compound  space group  theory  result
Ag16Hg7Sn8VSe32  P1  r2SCAN+rVV10  mass per unit volume 6.33 g cm⁻³; E_hull (compound itself excluded from the hull) 34 meV/atom; atomization energy per atom 3.01 eV per atom
wurtz-stannite Ag2CdSiS4  -  the study of doping limits (r2SCAN, against HSE06's band edges)  upper limit of the Fermi level under n-type doping, measured down from the CBM 0.87 eV; p-type Fermi-level pinning energy above the valence-band maximum 0.15 eV; min(n-type doping limit below CBM, p-type doping limit above VBM) 0.15 eV